Simulation summary

1. Cu (Fm-3m), step along [1-12] on the (110) surface, unreconstructed, one layer high: DFT-PBEsol (remark: the same calculation in r2SCAN+rVV10 missed its lab check; not converged with the slab's thickness or the k-mesh; sensitive to numerical error, as the lowest step costs so little) ratio of step energies (this one's per length to that of the step along [1-10]) 13.74